Simulation summary

MoPt2-type Pt2W, calcium substituting for platinum, 10% Ca substitution; MS-PBEl; density of states within about 0.4 eV of the Fermi level 0.623 states/eV per atom
Ga3CoSc (Pm-3m), neutral cobalt monovacancy, supercell size: 30 atoms; r²SCAN; density of states within about 0.4 eV of the Fermi level 0.445 states/eV per atom
GaB4P4Sb (Imm2), neutral boron monovacancy (site 3 of 4), supercell size: 50 atoms; GGA-PBEsol; density of states within about 0.4 eV of the Fermi level 0.136 states/eV per atom
W2N3, C substituting for N (3-fold site) in a sheet, 1 in 21; HISS; density of states within about 0.4 eV of the Fermi level 0.249 states/eV per atom
Ti2InN (P63/mmc), Co substituting for Ti, 1 in 16; GGA-PBEsol; density of states within about 0.4 eV of the Fermi level 0.545 states/eV per atom; spin polarisation near the Fermi level -6.26 %; net spin moment of the cell 1.987 μB; largest spin moment on one atom 1.342 μB
Mn3CrV4 (P4/mmm), molybdenum substituting for chromium, 1 out of 4; HSE (remark: doubtful: the average over energy may be far from the value at the Fermi level itself, and can even change the other way); density of states within about 0.4 eV of the Fermi level 0.371 states/eV per atom
Al6Co5Ru (Cmmm), nickel substituting for cobalt (site 3 of 3), 10% Ni substitution; HSE; density of states within about 0.4 eV of the Fermi level 0.154 states/eV per atom
Ba2Pd5B4 (C2/m), Ga substituting for B (9-fold site), 1 in 12; r²SCAN; density of states within about 0.4 eV of the Fermi level 0.289 states/eV per atom
VZrB4 (P6/mmm); WC; density of states within about 0.4 eV of the Fermi level 0.343 states/eV per atom
Ag3Sr7 (P63mc), lithium substituting for silver, 16.7% Li substitution; HSE12s; density of states within about 0.4 eV of the Fermi level 0.814 states/eV per atom
ZrTi2CrN4 (P4/mmm), neutral zirconium monovacancy, supercell size: 32 atoms; r2SCAN+rVV10; density of states within about 0.4 eV of the Fermi level 0.373 states/eV per atom; spin polarisation near the Fermi level 9.14 %; largest spin moment on one atom 2.573 μB
Mo3TiTe8 (Cm); rVV10; density of states within about 0.4 eV of the Fermi level 0.486 states/eV per atom
Ni3Ti2Si4 (P21/c); HSE; density of states within about 0.4 eV of the Fermi level 0.315 states/eV per atom
SnCu4Pd12Sr8Sb15 (Imm2); SOGGA; density of states within about 0.4 eV of the Fermi level 0.406 states/eV per atom
TaGe2 (P3212), Si substituting for Ge, 1 in 18; HSE; density of states within about 0.4 eV of the Fermi level 0.266 states/eV per atom
RhV15 (Pm-3m), neutral carbon in an interstitial position, supercell size: 32 atoms; r²SCAN; density of states within about 0.4 eV of the Fermi level 1.195 states/eV per atom
TaHf3N4 (Pmm2), titanium substituting for hafnium (site 2 of 3), 1 out of 12; MS-B86bl; density of states within about 0.4 eV of the Fermi level 0.322 states/eV per atom
ZrBaP2 (C2/m); TPSS; density of states within about 0.4 eV of the Fermi level 0.210 states/eV per atom
NiCo3Fe4B4 (Amm2), neutral iron monovacancy (site 2 of 3), supercell size: 36 atoms; BEEF-vdW; density of states within about 0.4 eV of the Fermi level 0.855 states/eV per atom; spin polarisation near the Fermi level -40.00 %; net spin moment of the cell 31.84 μB; largest spin moment on one atom 2.358 μB
Ir3Fe (Pm-3m); optB86b-vdW+SOC; density of states within about 0.4 eV of the Fermi level 1.215 states/eV per atom; largest orbital moment on one atom, in size 0.059 μB
Ag2Ga3Al6 (R-3m); optPBE-vdW; density of states within about 0.4 eV of the Fermi level 0.351 states/eV per atom
GaNb3C (Cmcm), titanium substituting for niobium (14-fold site), 1 out of 18; optPBE-vdW; density of states within about 0.4 eV of the Fermi level 0.472 states/eV per atom
CuPdPtFe (I-4m2), neutral palladium monovacancy, supercell size: 32 atoms; mBEEF; density of states within about 0.4 eV of the Fermi level 0.465 states/eV per atom; spin polarisation near the Fermi level -42.45 %; net spin moment of the cell 31.76 μB; largest spin moment on one atom 3.455 μB
Co2AuSi4 (R-3m), Li substituting for Au, 1 in 4; HISS; density of states within about 0.4 eV of the Fermi level 0.277 states/eV per atom